Compound  System  Theory  Remark  Result
Pca2_1 Hf0.5Zr0.5O2 (110) slab in vacuum (8 cation layers)  polar axis c, Hf and Zr in alternate planes, with 4 H2O taken up on each face per 37 Å² cell  r²SCAN+rVV10  not checked against measurements  mean bond length of OH bound to 3 cations (at the surface) 2.26 Å; mean Bader charge of OH bound to 3 cations (at the surface) -0.70 e; mean Bader charge of H2O bound to no cations (at the surface) 0.00 e; mean bond length of H2O bound to 1 cation (at the surface) 2.26 Å; mean Bader charge of H2O bound to 1 cation (at the surface) -0.01 e
Pca2_1 ZrO2 (110) slab in vacuum (8 cation layers)  polar axis c, with 3 HCl taken up on each face per 37 Å² cell  r²SCAN+rVV10  not checked against measurements  mean bond length of OH bound to 3 cations (at the surface) 2.27 Å; mean Bader charge of OH bound to 3 cations (at the surface) -0.70 e; mean bond length of H2O bound to 1 cation (at the surface) 2.20 Å; mean Bader charge of H2O bound to 1 cation (at the surface) -0.01 e